| Compound | Space group | Case | Functional | Remark | Result |
|---|---|---|---|---|---|
| clean GaN(10-10) | - | reaction Al (adatom) + Ga (top layer) → Al (top layer) + Ga (adatom) (incorporation of an adatom), 1.32 nm² cell | r2SCAN+rVV10 | not checked against measurements | incorporation energy (negative if favourable) -1.68 eV |
| α-quartz SiO2 | P3221 | interstitial Si, charge +3, spin 1/2, about C1 symmetry, nucleus: Si with 4 O at 1.58 to 1.79 Å, part of the defect, 3.64 Å from the atom with the most spin | DD-PBE0 on HSE06 geometries | this charge is never the stable one; the isotropic part lacks core polarization | isotropic ²⁹Si hyperfine coupling a -7.45 MHz; axial ²⁹Si hyperfine coupling b (A∥ = a + 2b) -1.08 MHz |
| gas-phase dissociation Mo(NtBu)F → Mo(NtBu) + F | - | - | B2GP-PLYP-D3(BJ)//ωB97X-D3(BJ) | not checked against measurements; a ground state's spin is unsure; spin-contaminated | bond dissociation energy at 0 K 6.24 eV |
| superlattice built from repeated rutile TiO2/HfO2 (001) bilayers | - | 1 and 3 cation planes in turn, stress-free, space group Cmmm, the ideal rutile cell's axes a ≤ b | PBEsol on r2SCAN+rVV10 geometries | this method missed its lab check | optical permittivity along a 5.19; optical permittivity along b 5.19; optical permittivity along c 5.86 |
| IrCl3 + SiH4 → Ir(SiH3)Cl2 + HCl (silylation, gas phase) | - | - | ωB97X-D3(BJ) | - | Ir-Si distance (new bond in the first product) 2.34 Å; Ir-Si Mayer bond order (new bond in the first product) 1.03; Hirshfeld charge on the Ir in the first product 0.16 e; H-Cl distance (new bond in the second product) 1.28 Å; H-Cl Mayer bond order (new bond in the second product) 0.99 |
| Al,Ta-codoped polar orthorhombic ZrO2 (Pca2₁) with 6.25% Al and 6.25% Ta on the cation sites | - | fully relaxed Zr28Al2Ta2O64 supercell, one special quasi-random structure | DFT-PBEsol | not checked against measurements | mean optical permittivity 5.46 |
| the aqueous oxidation of the Si-Si bond of SiH-Si under the dimer of a nine-atom cage cut from Si(100) and capped with H (a cluster model of silicon) by H2O2 | - | 3 further explicit waters, etchant at 1 mol/L, multistep oxidation | LC-ωPBE-D3(BJ)/SMD//B3LYP-D4 | this method missed its lab check; in ωB97M-V/SMD it lies below a neighboring minimum, so is no barrier from that side | Gibbs energy of the first transition state relative to the separated reactants (Si-O forms and 2 H transfers, 25 °C) 101.4 kJ/mol |
| cleavage of the Ta–O bond by H2SO4 in water for the TaO(OH)2-OTaO(OH)2 cluster model of Ta2O5 | - | 3 extra explicit H2O, [preassociated etchant] = 1 M, via initial coordination of the entering group to the metal | LC-ωPBE-D3(BJ)/SMD//B3LYP-D4 | this method missed its lab check; in ωB97M-V/SMD it lies below a neighboring minimum, so is no barrier from that side; includes the metal's uptake of water; the metal may hold too few waters; forms with a further bridge, which can be much lower, were left out | Gibbs energy of the third transition state relative to the separated reactants (H transfer, 25 °C) -92.6 kJ/mol |